Calculated properties

formula & space group & method & result \\
\hline
GaGeILa & No. 166 & r2SCAN+D4 & formation energy -1.01 eV per atom \\
Ag$_2$AlF$_6$Li & No. 225 & r2SCAN, of the electrons alone, at long wavelengths & refractive index 1.618; birefringence 0.000 \\
chalcopyrite-type LiN$_2$P & - & DFT-r2SCAN & net magnetic moment 0.00 μB per atom \\
Sb$_2$TlZr$_5$ & No. 140 & r2SCAN+rVV10 & formation energy -0.64 eV per atom \\
ThPt4Ge12 & Im-3 & DFT-r2SCAN & density 9.74 g/cm³; energy above competing phases 17 meV/atom; cohesive energy 4.82 eV/atom; states at Fermi level 0.41 per eV per atom \\
Cu$_2$NaP$_2$Y & No. 164 & HSE06 with spin-orbit coupling & inversion energy by HSE06 (negative if inverted) 1.19 eV; band gap by HSE06 with spin-orbit coupling 0.00 eV; topological band gap by HSE06 0.00 eV \\
HgNZr$_3$ & No. 221 & DFT-r2SCAN & largest atomic moment 0.08 μB; magnetisation 0.07 T; size of the spin polarisation at Fermi level 8 % \\
BiO(HCO$_2$) & No. 11 & r2SCAN+D4 & density 6.31 g/cm³; energy above competing phases 147 meV/atom \\
Cs$_2$H$_4$Mg & No. 12 & r2SCAN+rVV10 & bulk modulus 13 GPa \\
KS$_4$SiY & No. 4 & r2SCAN+rVV10 & formation energy -1.66 eV per atom \\
Cs$_2$O$_3$Pb$_2$ & No. 166 & r2SCAN+rVV10 & change of the mean refractive index with pressure 28.44 10⁻³ per GPa; largest stress-optic coefficient 15.9 per TPa; largest acousto-optic figure of merit for longitudinal sound 38.08 10⁻¹⁵ s³/kg; largest Brillouin figure n⁷p²/ρv 508.5 10⁻⁹ m² s/kg \\
Li$_2$PPd & No. 194 & a learned potential, on a structure that the potential relaxed and DFT didn't & volume by a learned potential, on a structure that it relaxed and DFT didn't 14.08 Å³ per atom; formation energy by a learned potential, on a structure that it relaxed and DFT didn't -0.689 eV per atom; energy above rivals by a learned potential, on a structure that it relaxed and DFT didn't 43 meV per atom \\